DFT results

Q: What does LDA give for tetragonal CsO2 (I4/mmm) (at 2 GPa)?
A: The wavenumber of the lowest-lying optical phonon at the Brillouin zone centre (negative if imaginary) is 182.4 cm-1.

Q: What does Tersoff (force field) give for GeSi5 (Imm2) (at 2 GPa)?
A: The wavenumber of the lowest-lying optical phonon at the Brillouin zone centre (negative if imaginary) is 168.7 cm-1.